Calculated properties

| formula | symmetry | functional | result |
|---|---|---|---|
| orthorhombic intermetallic NbMo6Cr | No. 38 | r²SCAN | mean Bader charge (Nb) 0.66 e; mean Bader charge (Mo) -0.14 e; mean Bader charge (Cr) 0.18 e |
| rhombohedral silver platinum chloride (Ag6PtCl12) | No. 148 | r2SCAN+rVV10 | mean Bader charge (Ag) 0.72 e; mean Bader charge (Pt) 1.06 e; mean Bader charge (Cl) -0.45 e |
| orthorhombic intermetallic LaNi4Sn | No. 65 | r²SCAN | mean Bader charge (La) 1.43 e; mean Bader charge (Ni) -0.35 e; mean Bader charge (Sn) -0.01 e |
| Sc2Pt4GaSi | Amm2 | r²SCAN | mean Bader charge (Sc) 1.71 e; mean Bader charge (Pt) -1.19 e; mean Bader charge (Ga) 0.47 e; mean Bader charge (Si) 0.87 e |
| hexagonal calcium tantalum oxide (Ca4Ta2O9) | No. 176 | r²SCAN | mean Bader charge (Ca) 1.61 e; mean Bader charge (Ta) 2.91 e; mean Bader charge (O) -1.36 e |
| trigonal Ba3CaSb2O6 | No. 164 | r²SCAN | mean Bader charge (Ba) 1.48 e; mean Bader charge (Ca) 1.56 e; mean Bader charge (Sb) 1.17 e; mean Bader charge (O) -1.39 e |
| TiAu2Zn3 | C2/m | r²SCAN | mean Bader charge (Ti) 1.32 e; mean Bader charge (Au) -1.11 e; mean Bader charge (Zn) 0.30 e |
| Sr2ZrGeO6 | Fm-3m | r²SCAN | mean Bader charge (Sr) 1.63 e; mean Bader charge (Zr) 2.62 e; mean Bader charge (Ge) 2.57 e; mean Bader charge (O) -1.41 e |